Calculated properties

Calculations on an O vacancy holding one H in amorphous Ga-Zn oxide (Ga:Zn = 5:1) (mean over sites) with r2SCAN + transition-state theory (remark: a learned potential made the glass; not checked against measurements) yield a lg(k/s⁻¹) for the lowest-barrier H jump from metal to metal at 250 °C in charge state +1 of -1.1.
With HISS, we obtain for B on Si's site with added H near the interface of pseudomorphic Si0.75Ge0.25 on Si(001) (3.4 Å into the Si0.75Ge0.25 from interface 1) (remark: one site in one model; one charge is only metastable; the passivant doesn't stay bonded at the defect; the same calculation in HSE06 missed its lab check) an E_t − E_v (0/-2), Si0.75Ge0.25 of 1.31 eV.
With rev-vdW-DF2//r2SCAN+rVV10, we obtain for MgCp2 adsorbed on hydroxylated rutile SnO2(110), with 4.7 terminal OH and 4.7 bridging OH per nm² (coverage 0.78 per nm², intact) (remark: not checked against measurements; partly dissociated, with a bond stretched by over 18%; the gap nearly closes, so it's sensitive to the cell and method; depends on the slab's thickness) an E_slab+ads − E_slab − E_ads,free of -1.13 eV.
Calculations on the oxygen-magnesium pair (O_i–Mg_Si) in 4H-SiC (4H polytype, charge +1, spin 1/2, on the quasi-cubic site of Si, about C1 symmetry, nucleus: Mg with 1 O at 1.99 Å and 4 C at 2.02 to 2.46 Å, part of the defect, 2.1 Å from the atom with the most spin) with DD-PBE0 on HSE06 geometries (remark: the isotropic part lacks core polarization) yield an A_iso(²⁵Mg) of 6.00 MHz and an anisotropic ²⁵Mg hyperfine coupling constant b (A∥ = a + 2b) of -3.96 MHz.
Calculations on Ca on La's site next to N on O's site in rhombohedral LaAlO3 (space group R-3c) (in its lowest form at each charge) with HSE06 (remark: rough, as the host's stress is far from linear; the supercell may bias an open shell's anisotropy; depends on the cell's size; it may have changed its form; not checked against measurements) yield a ΔE_form (+1% strain, uniaxial stress ∥ [100], q = +3, E_F at VBM, most stable orientation) of 107 meV.
With HSE06 ΔSCF on r2SCAN+rVV10 geometries, we obtain for a C atom (in C12H33HfN4; bonded to 3 H and N; one of 4 alike) of reacted Hf(NEtMe)4 (turned into C12H33HfN4 (with H from the slab, on Ga and O)) on amorphous InGaZnO4 with 6.9 OH per nm² (coverage 0.43 per nm²) (remark: not checked against measurements; one small patch, and a learned potential made the glass; the surface is metastable, as it has a lower form; other products may be lower) a C 1s core-level shift (CLS) vs. C bonded to 3 H and N in gas-phase TEMAH, averaged over 4 such atoms of -0.71 eV.
Calculations on one impact of a neutral 25 eV Ar atom on Si(100)-(2×1), with one OH and one H on each dimer, and every OH on the same side of the row, after 3.4 exchanges per nm² of OH for Cl (incident along the normal, on a line that passes 1.39 Å from Cl 1.9 Å above the top and 1.74 Å from Si 0.1 Å below the top, slab at 0 K) with r2SCAN molecular dynamics (remark: not checked against measurements; one trajectory, not a mean) yield a reflected Ar kinetic energy of 1.67 eV, a scattered Ar energy normalized to its incident energy of 6.7 %, an Ar reflection angle (from the surface normal) of 40 deg and a scattering angle θ of reflected argon (from the direction of incidence) of 140 deg.
Calculations on an In atom (with a share of the trapped electrons; neighbours O at 2.17, 2.18, 2.30 and 2.35 Å; nearest metal In at 2.87 Å; 4.0 Å from the defect) at interstitial H (charge -1; as a hydroxyl; nearest metals Ga at 2.4 Å, Ga at 2.4 Å, In at 3.0 Å, In at 3.0 Å and Zn at 3.3 Å) in a-In–Ga–Zn–O with cation ratio In:Ga:Zn = 3:1:1 with LAK on r2SCAN geometries (remark: such values missed their lab check, which had only other elements; a learned potential made the glass; metals trap two of the electrons, and in HSE06 such forms are almost never as stable as charge +1; includes a lasting rearrangement of the glass) yield a ¹¹⁵In nuclear quadrupole coupling constant (C_Q) of -371 MHz and a quadrupole asymmetry parameter η of 0.26.
With HSE06 ΔSCF, we obtain for a Si atom (bonded to 3 O at 1.60 to 1.63 Å and 1 Si at 2.37 Å; 1.3 Å from the defect's centre; 4.0 Å into the amorphous SiO2 from the interface) at an O vacancy (charge 0; 4.6 Å into the amorphous SiO2 from the interface) in a stack of monoclinic HfO2(001) on amorphous SiO2 (remark: atoms' shifts narrowly missed their lab check; one small model of the interface; the frozen core made Si's shifts 12% too large in test molecules) a ΔE_B(Si 2p) relative to the same atom in the defect-free system of -0.74 eV.
Calculations on the reaction Sc* + F* + SiBr4(g) → ScBr* + SiFBr3(g) at a top Sc atom (originally bonded to 6 F) on ScF3(100) at its sixfold site (1.62 nm² cell) with ωB97M-V//r2SCAN+rVV10 (remark: not checked against measurements) yield a reaction energy for uptake of the ligand of -0.62 eV.
With HSE06, we obtain for a niobium-for-magnesium substitution (NbMg) in MgO (space group Fm-3m, #225) (net spin 0 μB at charge +3 and 1 μB at charge +2) (remark: such values missed their lab check) a reorganisation energy λ for q = +3, starting at the q = +2 equilibrium geometry of 1.25 eV, a mean number of phonons emitted (Huang–Rhys factor) on relaxing in charge state +3 from the charge +2 geometry of 15, an effective phonon energy ħΩ in charge state +3, along the +3/+2 configuration coordinate of 79 meV, a reorganisation energy λ for q = +2, starting at the q = +3 equilibrium geometry of 1.27 eV, a mean number of phonons emitted (Huang–Rhys factor) on relaxing in charge state +2 from the charge +3 geometry of 16 and an effective phonon energy ħΩ in charge state +2, along the +3/+2 configuration coordinate of 76 meV.
Calculations on an As atom (bonded to 1 Al at 2.38 Å, 1 As at 2.48 Å and 2 Ga at 2.48 to 2.53 Å; 2.5 Å from the defect's centre; 1.4 Å into the GaAs from the interface) at an As dangling bond (backed by two Ga and one As) (charge -1; 1.2 Å into the GaAs from the interface) in a stack of As-terminated GaAs(001)/Al2O3 heterostructure with PBEsol ΔSCF on HSE06 geometries (remark: atoms' shifts narrowly missed their lab check; one small model of the interface) yield a ΔE_B(As 3d) relative to the same atom in the defect-free system of -0.47 eV, an initial-state component of the As 3d CLS vs. the same atom in the defect-free cell of -0.48 eV and a final-state (screening) contribution to the As 3d binding energy shift relative to the same atom in the defect-free structure of 0.01 eV.
With PBEsol (partly with r2SCAN force constants) + T-matrix and Boltzmann transport, we obtain for Mn on Zn's site in wurtzite ZnO (space group P63mc) (neutral, 5 unpaired electrons, 1e20 defects/cm³) (remark: the same calculation in r2SCAN missed its lab check; leaves out scattering by the defect's spin or reorientation) a 300 K lattice thermal conductivity k_⊥c of 40.8 W m⁻¹ K⁻¹ and a lattice thermal conductivity along the c axis at 300 K of 44.5 W m⁻¹ K⁻¹.
Calculations on an ordered monolayer of the amine C18H39N (R-NH2 → RNH2*, R = octadecyl) on bare rutile GeO2(110) (3.74 molecules per nm², 2 per cell) with rev-vdW-DF2 (remark: this kind of calculation missed its lab check; sensitive to the slab's thickness; such tilts were far too large) yield an average inclination of the tails to the substrate normal of 48 deg.
With RPBE, we obtain for a vacant O site near the interface between SiO2 and relaxed Si0.25Ge0.75(001) (0.1 Å into the Si0.25Ge0.75 from interface 1, total charge 0, reaction: Si-Si + HF → Si-F + H-Si) (remark: one path at one site in one model; an end point may not be fully relaxed; the path dips below its end; not checked against measurements) a reverse activation energy of 1.38 eV.
With RPBE, we obtain for the As_2O≡Ga• defect near the interface of Al2O3 on cation-ended In0.5Ga0.5As(001) (0.5 Å into the In0.5Ga0.5As from interface 2, the lower cation-terminated (001) face of In0.5Ga0.5As against Al2O3, total charge 0, reaction: Ga-F + H2O → Ga-OH + HF) (remark: one path at one site in one model; an end point may not be fully relaxed; the path dips below its start; the path dips below its end; not checked against measurements) a reaction energy of -0.12 eV.